Computed values

1. 3-atom tin nucleus on the surface of monolayer MoSe2, most favorable adsorption geometry found, cluster unreacted with the surface: PBEsol (remark: the same calculation in r2SCAN+rVV10 missed its lab check) −E_form per atom of the adsorbed cluster, relative to isolated adatoms (positive = stable) 1.30 eV, energy to remove one atom from the cluster as an isolated adatom 2.01 eV
2. a 3-atom Sn cluster on monolayer WS2, lowest form found, unreacted with the surface: r2SCAN+rVV10 (remark: this method missed its lab check) −E_form per atom of the adsorbed cluster, relative to isolated adatoms (positive = stable) 1.18 eV, energy to remove one atom from the cluster as an isolated adatom 1.92 eV, average binding energy per atom of the supported cluster, free-atom reference (positive = bound) 2.20 eV
3. a 3-atom Ta cluster on Mo(110), with half a layer of O in threefold hollows (2×1), lowest form found, including any reaction with the surface: PBEsol (remark: the same calculation in r2SCAN+rVV10 missed its lab check; it reacts with the surface, and a lower structure may well be missing) −E_form per atom of the adsorbed cluster, relative to isolated adatoms (positive = stable) 1.25 eV, energy per atom relative to the bulk metal 0.18 eV, average binding energy per atom of the supported cluster, free-atom reference (positive = bound) 8.75 eV
4. a 2-atom Mo cluster on Si(100)-(2×1), with one NH2 and one H on each dimer, and every NH2 on the same side of the row, lowest form found, including any reaction with the surface: rev-vdW-DF2 (remark: the same calculation in r2SCAN+rVV10 missed its lab check; may include a change of the surface itself; an atom lies within the surface; the lowest form lies wholly beneath the top layer; it reacts with the surface, and a lower structure may well be missing) −E_form per atom of the adsorbed cluster, relative to isolated adatoms (positive = stable) 0.65 eV
5. a 4-atom Nb cluster on bare wurtzite ZnO(10-10), lowest form found, unreacted with the surface: rev-vdW-DF2 (remark: the same calculation in r2SCAN+rVV10 missed its lab check; rests on an intact structure that is metastable against reacting with the surface; the flat form isn't level) −E_form per atom of the adsorbed cluster, relative to isolated adatoms (positive = stable) 1.45 eV, energy to remove one atom from the cluster as an isolated adatom 1.56 eV, energy per atom relative to the bulk metal 1.88 eV
6. 2-atom antimony nucleus on the surface of monolayer MoTe2, most favorable adsorption geometry found, cluster unreacted with the surface: r2SCAN+rVV10 (remark: this method missed its lab check) −E_form per atom of the adsorbed cluster, relative to isolated adatoms (positive = stable) 1.20 eV, energy to remove one atom from the cluster as an isolated adatom 2.41 eV, average binding energy per atom of the supported cluster, free-atom reference (positive = bound) 1.61 eV
7. 2-atom W cluster on clean beta-phase Si3N4(0001), most favorable adsorption geometry found, cluster unreacted with the surface: HSE06+D3(BJ)//r2SCAN+rVV10 (remark: the same calculation in r2SCAN+rVV10 missed its lab check; the intact adatom is only metastable; rests on an intact structure that is metastable against reacting with the surface; the surface is metastable, as it has a lower form; the flat form isn't level) −E_form per atom of the adsorbed cluster, relative to isolated adatoms (positive = stable) -0.16 eV, energy to remove one atom from the cluster as an isolated adatom -0.31 eV
8. Bi_3 cluster on the clean TaC(100) surface, most favorable adsorption geometry found, cluster unreacted with the surface: RPBE (remark: the same calculation in r2SCAN+rVV10 missed its lab check; a cluster changed between flat and heaped in this method) −E_form per atom of the adsorbed cluster, relative to isolated adatoms (positive = stable) -0.09 eV, energy to remove one atom from the cluster as an isolated adatom 0.03 eV, average binding energy per atom of the supported cluster, free-atom reference (positive = bound) 2.18 eV